First-principles data

1. H-free amorphous silicon oxycarbide with 9 at.% C (Si$_{42}$C$_{10}$O$_{64}$ model), reaction Si-O + H2O → Si-OH + H-O of one molecule with one Si-O bond, attack on Si bonded to 3 O and 1 C, cleaving one typical 1.63 Å bond to O that bridges 2 Si at 139°: r²SCAN+rVV10 (remark: the glass is a bond-switching model; other bonds change too) zero-point vibrational energy correction for the pre-reactive complex with respect to the separated molecule and glass 0.16 eV, reaction-energy zero-point correction ΔZPE (free gas and pristine glass as reference) 0.12 eV
2. the reaction MoO2(acac)2* + O* → MoO2(acac)* + CH3C(O)2CHC(CH3)O* on Mo(111), acac: acetylacetonate: r²SCAN+rVV10//rev-vdW-DF2 (remark: this method puts whole depositions too far uphill) energy of reaction with all species adsorbed separately -0.73 eV